Formula; Symmetry; Case; Theory; Result
monoclinic Ta2MoN5; P2/c; -; r2SCAN; "D_calc 8.73 g cm⁻³; E_hull (compound itself excluded from the hull) 80 meV/atom; energy of cohesion 6.62 eV atom⁻¹"
monoclinic Sc2SnSe5; C2/m; -; r2SCAN+rVV10; net spin moment 0.00 μB/atom
Pt3S2; Pnnm; -; r2SCAN+rVV10; ΔE_f -0.39 eV atom⁻¹
rhombohedral Cr3IrS6; R-3; -; r2SCAN; net spin moment 0.30 μB/atom
rhombohedral La2RhSe; R-3m; -; r2SCAN; V/N 27.9 Å3/atom
monoclinic K2Ba2SCl4; Cm; -; r2SCAN; net spin moment 0.00 μB/atom
monoclinic CuNiF8; C2/m; -; r2SCAN; compression modulus 29 GPa
monoclinic TiNbSn2; Pm; -; r2SCAN; ΔE_f -0.25 eV atom⁻¹
Zn2Ti3O8; Cmce; -; r2SCAN; net spin moment 0.00 μB/atom
tetragonal BaNi2N2; I4/mcm; double counting: fixed, bands: pbesol, kelvin: 600; PBEsol+DMFT at 600 K with a fixed double counting; spectral weight on magnetic ions normalised to the total at the poorer edge of the DMFT energy gap, assigned 0 if there is no gap or a broad band sets it 0.00 %
(010)-oriented monoclinic Ti5O7 surface; C2/m; -; r2SCAN; work function φ 2.62 eV
hexagonal KZnSb; P63/mmc; -; r2SCAN+rVV10; net spin moment 0.00 μB/atom